1. CuSiO3 in P21/c: r²SCAN+U ΔEf -2.15 eV per atom